Relaxed structures from a DFT study of the reaction CH2* → CH* + H* on Al/Ir-terminated IrAl(110) precovered with 5.9 Al(CH3) per nm²

They can include metastable forms and reference structures, such as a clean host or a free molecule. Learned potentials proposed many of the starting structures, and made any amorphous part.

A slab (Al38C6H18Ir32), relaxed in rev-vdW-DF2 with the first 32 atoms held:
94
Lattice="10.4141 0 0 -3.4714 9.8185 0 0 0 25" pbc="T T F"
Ir 0.868 1.227 6
Al 3.471 1.227 6
Ir 6.075 1.227 6
Al 8.678 1.227 6
Al 0 3.682 6
Ir 2.603 3.682 6
Al 5.207 3.682 6
Ir 7.81 3.682 6
Ir -0.868 6.136 6
Al 1.736 6.136 6
Ir 4.339 6.136 6
Al 6.943 6.136 6
Al -1.736 8.591 6
Ir 0.868 8.591 6
Al 3.471 8.591 6
Ir 6.075 8.591 6
Al 0 0 8.126
Ir 2.603 0 8.126
Al 5.207 0 8.126
Ir 7.81 0 8.126
Ir -0.868 2.455 8.126
Al 1.736 2.455 8.126
Ir 4.339 2.455 8.126
Al 6.943 2.455 8.126
Al -1.736 4.909 8.126
Ir 0.868 4.909 8.126
Al 3.471 4.909 8.126
Ir 6.075 4.909 8.126
Ir -2.603 7.364 8.126
Al 0 7.364 8.126
Ir 2.603 7.364 8.126
Al 5.207 7.364 8.126
Ir 0.847 1.247 10.25
Al 3.492 1.248 10.248
Ir 6.122 1.19 10.249
Al 8.679 1.228 10.247
Al -0.001 3.681 10.247
Ir 2.556 3.719 10.249
Al 5.186 3.662 10.247
Ir 7.831 3.662 10.25
Al 1.736 6.137 10.249
Al 3.471 8.59 10.249
Ir -0.866 6.132 10.264
Ir 4.308 6.146 10.252
Al 6.938 6.13 10.254
Al -1.732 8.598 10.254
Ir 0.899 8.581 10.252
Ir 6.073 8.596 10.264
Ir 4.339 2.455 12.282
Ir 6.097 4.941 12.343
Al 5.225 7.34 12.34
Al -0.018 7.388 12.34
Ir -0.891 9.787 12.344
Al 0.001 0.011 12.38
Al 1.83 2.392 12.4
Al 6.848 2.517 12.4
Al 8.677 4.899 12.38
Ir 7.8 0.008 12.485
Al 5.135 0.056 12.483
Ir -0.868 2.455 12.479
Ir 0.878 4.901 12.485
Al 3.543 4.854 12.483
Ir -2.604 7.364 12.495
Ir 2.603 7.364 12.48
Al 8.456 1.39 14.402
Al 0.222 3.52 14.402
Al 6.89 5.975 14.363
Al 1.552 6.263 14.402
Al 3.653 8.466 14.402
Al -1.684 8.753 14.363
C 8.021 1.703 16.298
C 0.653 3.21 16.299
C 7.013 5.731 16.311
C 1.118 6.565 16.301
C 4.082 8.167 16.303
C -1.812 8.998 16.311
H 6.998 1.353 16.508
H 0.616 2.133 16.526
H 8.057 2.78 16.523
H 1.677 3.559 16.51
H 0.118 6.167 16.538
H 4.084 7.092 16.542
H 1.117 7.64 16.539
H 5.08 8.566 16.542
H 6.346 4.918 16.637
H 8.044 5.45 16.591
H -2.844 9.275 16.588
H -1.148 9.814 16.638
H 6.759 6.637 16.88
H -1.556 8.093 16.881
H 8.7 1.194 16.999
H -0.026 3.72 16.998
H 1.832 6.077 16.982
H 3.365 8.654 16.981
